Simulation summary

- VN [P-6m2], dissolved Ti, rich limits from the elemental reference phases or the onset of spontaneous vacancy formation, neglecting secondary compound phases: optB86b-vdW on r2SCAN geometries (remark: the same calculation in r2SCAN missed its lab check) equilibrium activation energy of diffusion by V vacancies, from its most stable site (V-rich) 6.96 eV, equilibrium activation energy of diffusion by V vacancies, from its most stable site (N-rich) 4.23 eV